First-principles data

thortveitite-type magnesium pyroarsenate [C2/m] by r2SCAN+rVV10 → G 58 GPa, modulus of elasticity in tension 149 GPa